{"formula": "Bi2SeTe2", "case": "2D sheet, two monolayers stacked with a 180° twist, tellurium above selenium", "xc": "PET-OMAD-S+D3(BJ) (machine-learned potential)", "interlayer binding energy Eb of the two sheets [J m⁻²]": 0.644}
{"formula": "ZrSSe", "case": "sheet, two layers, turned 180°, Se over Zr", "xc": "PET-MAD-S 1.6+D3(BJ) (machine-learned potential)", "interlayer binding energy Eb of the two sheets [J m⁻²]": 0.334}
{"formula": "MoTe2", "case": "2D sheet, two stacked monolayers, same orientation, tellurium over hollow sites", "xc": "rev-vdW-DF2", "interlayer binding energy Eb of the two sheets [J m⁻²]": 0.336}
{"formula": "PtSSe", "case": "sheet, two layers, turned 180°, S over Pt", "xc": "PBE+D3(BJ)", "interlayer binding energy Eb of the two sheets [J m⁻²]": 0.510}
{"formula": "ScSbSeTe2", "case": "sheet, two layers, parallel, Te over Te", "xc": "PBE+D3(BJ)", "interlayer binding energy Eb of the two sheets [J m⁻²]": 0.279}
{"formula": "ordered In0.5Ga0.5Te", "case": "2D sheet, 2L, parallel orientation, Te eclipsing Te", "xc": "r²SCAN+D4", "interlayer binding energy Eb of the two sheets [J m⁻²]": 0.116}
{"formula": "MoSeTe", "case": "2D sheet, two monolayers stacked with a 180° twist, tellurium above selenium", "xc": "LDA", "interlayer binding energy Eb of the two sheets [J m⁻²]": 0.124}
{"formula": "GaSe", "case": "2D sheet, two monolayers stacked with a 180° twist, selenium above selenium", "xc": "r²SCAN+D3(BJ)", "interlayer binding energy Eb of the two sheets [J m⁻²]": 0.167}